Computed values

TiPdSi (space group P-62m, #189), point defect Ta_{Ti}, 1 in 9
functional: HSE06
electronic density of states near the Fermi level (within about 0.4 eV): 0.346 states/eV per atom